Computed values

La5Al2Ge (I4/mcm, No. 140) was studied in DFT (r2SCAN), where its calculated bandgap equals 0.00 eV. Within DFT (r2SCAN), MgMnRhCu (I-4m2) is found to have a bare Drude plasma energy of 3.48 eV, a minimum unscreened ħω_p over polarizations of 3.29 eV, a lowest volume plasmon energy Ep of 11.95 eV, a LSPR quality factor −ε′/ε″ (λ = 633 nm) of 0.31, a solar energy absorption of an opaque layer of 37 % and a T_vis of a 10 nm film of 22 %. Rb3Ge2Br7 (P21/c, No. 14) was studied in r2SCAN+rVV10, where its hull distance equals 0.0 meV per atom, its atomization energy per atom equals 3.08 eV per atom and its mass density equals 3.95 g/cm3. Ca2Au3 (Immm, No. 71) was studied in DFT (r2SCAN), where its Re(ε) at 633 nm equals -11 and its Im(ε) at 633 nm equals 12. Within DFT (r2SCAN), BaGeO3 (C2/c) is found to have a 2p-projected electron count per O site in the occupied bands of 5.2 and a barycentre of the filled part of the O 2p band referenced to the valence band edge Ev of -1.98 eV. Within r2SCAN+rVV10, CH5ClNO3PZn (P21/c, No. 14) is found to have a shear modulus of 14.1 GPa, an elastic modulus (E) of 37.1 GPa, a Poisson coefficient of 0.32, a mass density of 2.49 g/cm3, a bulk modulus (K) of 33.3 GPa and a universal anisotropic index of 0.77. Ta4NbRh (Cmmm, No. 65) was studied in DFT (r2SCAN), where its formation energy from the elements equals -0.24 eV per atom. BaS4O13 (C2/c, No. 15) was studied in DFT (r2SCAN), where its hole mass 4° off the ab-plane normal equals 8.1 mₑ.